At the RPBE at r²SCAN's lattice level, a Be_B-Si_B pair in cubic boron nitride (defect charge 0, Cs point symmetry) shows an average Si–N bond length over 4 bonds to the defect Si of 1.684 angstrom and an average Be–N bond length over 4 bonds to the defect Be of 1.644 angstrom.